compound, symmetry, system, method, remark, work function [eV]
LaRhBN, P4/nmm, "(001) surface, 7.5 Å film", MS0, -, 1.74
ZrCuAl (101̄0), P6̄2m, 11.3 Å slab, r2SCAN+D3(BJ)-ATM, -, 3.54
ordered TiIn₀.₅Ga₀.₅ (110), P4/mmm, 6.1 Å slab, PBEsol, -, 4.17
VIr₃In₂ (101), P4/mmm, 5.6 Å slab, vdW-DF-cx, -, 4.17
ordered LaIn₀.₂₅Ga₀.₇₅ (112̄0), R3̄m, 10.6 Å slab, r²SCAN, "doubtful: the cells may differ in a second way, such as a distortion that only some of them made, so their differences needn't come from the stated change", 2.82
LaHfNbN₃ (100), P2₁/m, 11.1 Å slab, r²SCAN, -, 2.96
Sc5CO5, C2/m, "(100) surface, 4.7 Å film", r²SCAN, -, 2.21
TiRuRhZn, -, "(110)-cut slab, thickness ≈ 8 Å, Ni substituted for the outermost Rh", mBEEF, -, 4.48
RhCo (110), P4mm, 7.4 Å slab, PBEsol, -, 5.02
La₄YSe₅ (110), I4/mmm, 11.9 Å slab, vdW-DF2, -, 2.90
ordered Mg₀.₅Zn₀.₅Sc (110), P4mm, 4.4 Å slab, PBEsol, -, 3.30
SrMgAu₂Ge₂ (112̄0), P3̄m1, 6.6 Å slab, PBEsol, -, 3.53
Mg₂Zr₂Ti (110), I4/mmm, 6.4 Å slab, PBEsol, -, 3.67
CoAl₃ (0001), P6₃/mmc, 3.7 Å slab, rVV10, -, 3.95
Ba₂Pt₆GaAs (112̄0), R3̄m, 10.0 Å slab, HSE06, -, 4.19
NiAgCu₂ (112̄0), R3̄m, 7.9 Å slab, HSE06, doubtful, 4.06
HfZr₂NbS₈, C2/m, "ultrathin sheet, layer count 2", rev-vdW-DF2, -, 5.69
Rh3Cu, R-3m, "(10-10) surface, 7.7 Å film", BEEF-vdW, -, 5.02
TiWB₂ (010), Pmc2₁, 4.5 Å slab, HSE06, -, 4.49
FeNi₅ (101), P4/mmm, 11.9 Å slab, PBEsol, -, 4.75
Ta5W6Mo, Immm, "(001) surface, 13.5 Å film", PBEsol, -, 4.81
Zr4CN, I41md, "(110) surface, 8.1 Å film", HSE06, -, 3.03
Hf₂ZrC₂N (101̄0), P3̄m1, 5.6 Å slab, r2SCAN+SOC, -, 4.36
TaW₄Mo₅ (101), P4/mmm, 12.4 Å slab, mBEEF, -, 3.89
Hf₂NbC₃ (001), I4/mmm, 20.4 Å slab, MVS, -, 3.47
Sr2NiCu, R3m, "(11-20) surface, 4.2 Å film", HSE06, -, 2.83
Hf₃Zn₂ (110), P4/mmm, 9.1 Å slab, r2SCAN+SOC, -, 4.27
Pt2Pd4In, C2/m, "(001) surface, 12.5 Å film", r²SCAN, -, 5.31
ScNiAl4, P21/m, "(110) surface, 3.8 Å film", AM05, -, 3.80
MnNi₂ (001), I4₁/amd, 16.2 Å slab, LDA, -, 4.87
TiV₂Ir (110), Ama2, 5.9 Å slab, r2SCAN+SOC, -, 4.04
InCuGa2O4, P-6m2, "(11-20) surface, 7.5 Å film", HSE06, doubtful, 4.66